DFT results

CuCa3AsSe2 in P63/mmc by HSE => calculated smallest valence-to-conduction band separation at the same k-point 2.03 eV, calculated band gap including spin-orbit coupling 0.98 eV
Hf2N2Po in C2/c by HSEsol => calculated smallest valence-to-conduction band separation at the same k-point 1.43 eV, calculated band gap including spin-orbit coupling 0.98 eV, density ρ 10.62 g/cm^3, energy relative to competing phases 57 meV per atom
AuLuO2 in P63/mmc by HSE => calculated smallest valence-to-conduction band separation at the same k-point 3.55 eV
Ho2NaRbO4 in P-6m2 by HSE (remark: 4f levels left out) => calculated smallest valence-to-conduction band separation at the same k-point 5.42 eV, calculated band gap including spin-orbit coupling 5.37 eV
Cs2LiY4CuTa8O28 in P2 by HSE => calculated smallest valence-to-conduction band separation at the same k-point 3.23 eV, calculated band gap including spin-orbit coupling 3.19 eV, density ρ 6.83 g/cm^3, energy relative to competing phases 63 meV per atom
Pb2Cs2O3 in Cmcm by HSE => calculated smallest valence-to-conduction band separation at the same k-point 2.55 eV, calculated band gap including spin-orbit coupling 2.04 eV, density ρ 6.22 g/cm^3, energy relative to competing phases -54 meV per atom
mercury(II) metavanadate in C2/m by r2SCAN+U => calculated smallest valence-to-conduction band separation at the same k-point 2.66 eV
AlGaS2 in R3m by HSE => calculated smallest valence-to-conduction band separation at the same k-point 3.30 eV, calculated band gap including spin-orbit coupling 2.23 eV